With r2SCAN meta-GGA, we obtain for CoSc7W12O48 (space group P1) a ΔEf of -2.68 eV/atom.
Calculations on ordered PbZr0.4Ti0.6O3 (space group Pmm2) with r2SCAN meta-GGA yield a ΔEf of -2.60 eV/atom.
Calculations on InSbS (space group C2/m) with r2SCAN+rVV10 yield a ΔEf of -0.43 eV/atom.
Calculations on CrAl3 (space group I4/mmm) with r2SCAN meta-GGA yield a ΔEf of -0.20 eV/atom. In the lab, CrAl3 (phase not stated) shows a formation enthalpy of -12 kcal/mol (298 K).
Calculations on Pt2Se3 (space group R-3m) with vdW-DF-cx yield a ΔEf of -0.35 eV/atom.
With r2SCANh, we obtain for La12Bi3AsO28 (space group C2/m) a ΔEf of -2.96 eV/atom.
With r2SCAN+rVV10, we obtain for BaP8 (space group P-1) a ΔEf of -0.41 eV/atom.
Calculations on SrHgSiS4 (space group Ama2) with HSE06 hybrid DFT yield a ΔEf of -1.11 eV/atom.